Task: estimate the r2SCAN result for hexagonal iron arsenide (P6_3/mmc) (remark: another defect is cheaper).
Answer: minimum anti-site pair energy 2.96 eV

Q: What does r2SCAN give for orthorhombic HfAsTe (Immm)?
A: The minimum anti-site pair energy is 0.96 eV.